Computed values

Task: estimate the r2SCAN+rVV10 result for Ti-substituted Pca2₁ HfO2, 6.25% of cation sites (in-plane lattice fixed to the polar phase's (001) plane at +1% biaxial strain, most stable orientation of this phase, one Hf30Ti2O64 special quasirandom structure) (remark: not checked against measurements).
Answer: energy relative to the polar Pca21 film -5.0 meV per formula unit

Task: estimate the HISS result for Ga-site Cu (Cu_Ga) in cubic GaSb (total magnetic moment 1 μB for q = -1 and 0 μB for q = -2) (remark: depends on the cell's size; such values missed their lab check).
Answer: relaxation energy (charge -1, from the geometry of charge -2) 0.04 eV, Huang Rhys factor (charge -1, from the geometry of charge -2) 3.6, effective phonon energy (charge -1, along the -1/-2 configuration coordinate) 11 meV, relaxation energy (charge -2, from the geometry of charge -1) 0.05 eV, Huang Rhys factor (charge -2, from the geometry of charge -1) 4.2 and effective phonon energy (charge -2, along the -1/-2 configuration coordinate) 12 meV

Q: What does PBEsol on r2SCAN+rVV10 geometries give for an isolated (0001)-oriented La2O3 film with 4 cation layers, taken from the hexagonal P-3m1 structure (p(2×2), 2 peroxide-forming O adatoms on each face per 53 Å² cell, hkl on a = 3.9, b = 3.9, c = 6.1 Å) (remark: not checked against measurements)?
A: The surface energy (mean of both faces, relative to the crystal and free O2 at 0 K) is 0.74 J/m², the energy relative to the bulk hexagonal (P-3m1) phase and free O2 at 0 K is 308.0 meV per cation, the energy change from the bare film (per O added as a peroxide, taking up O2, negative if favorable) is -0.092 eV and the magnitude of the difference between its faces' vacuum levels is 0.00 eV.

Q: What does r2SCAN+rVV10 give for a Hf atom (in C6H16HfN2; bonded to 2 N, and to 3 O of the surface) of the adsorbed product of the step O-H* + O-Hf(NEtMe)3* → (O)2Hf(NEtMe)2* + HNEtMe (earlier: Hf(NEtMe)4 binds at O-H and loses NEtMe as HNEtMe) on hydroxylated m-ZrO2(001) at a bridging OH coverage of 7.5 nm⁻² (adsorbed at a surface density of 0.93 × 10¹⁴ per cm²) (remark: the product may have lower forms)?
A: The shortest bond length Hf-N is 2.04 Å, the longest bond length Hf-N is 2.22 Å, the shortest bond length Hf-O (to the surface) is 1.98 Å, the longest bond length Hf-O (to the surface) is 2.04 Å and the height above the adsorbate-free surface's top heavy atom is 0.9 Å.

Q: What does harmonic transition-state theory on RPBE//rev-vdW-DF2 give for MoCl4* → MoCl3* + Cl* on Mo(321) already carrying 10.8 × 10¹⁴ O adatoms/cm² (surface cell area 1.11 nm²) (remark: the layer rearranges into a higher form than its reference, and a lower one may exist; may be too fast, as any rise to the separated fragments isn't counted)?
A: The log10 of the reaction probability per collision from the gas (300 °C, if the layer doesn't block it) is 0.0.

Q: What does rev-vdW-DF2 give for the reaction Si(CH3)3(OCH(CH2N(CH3)2)(CH3))* → Si(CH3)2(OCH(CH2N(CH3)2)(CH3))* + CH3* on Ni(111) (remark: not checked against measurements)?
A: The reaction energy (each species adsorbed separately) is -0.49 eV.

Q: What does PBEsol (partly with r2SCAN force constants) + T-matrix and Boltzmann transport give for Ga-site K (K_Ga) in beta-Ga2O3 (1×10²⁰ defects per cm³ on octahedral gallium sites, each of charge -2, ignoring scattering by free electrons and holes, mean over crystal directions) (remark: the same calculation in r2SCAN missed its lab check on dopants that give free carriers; the defect's scattering is probably a little low)?
A: The lattice thermal conductivity at 300 K (with only the defect's force-constant change) is 12.6 W/(m K).

Task: estimate the PBEsol on r2SCAN geometries result for Si-site K (K_Si) in orthorhombic IrSi [No. 62] (Δμi ≤ 0 and vacancy E_f ≥ 0 as the only bounds on the rich limits, no limits from other compounds) (remark: not checked against measurements; may not be converged with the cell's size).
Answer: solution energy (Ir-rich, K from bulk K) 4.75 eV and solution energy (Si-rich, K from bulk K) 6.20 eV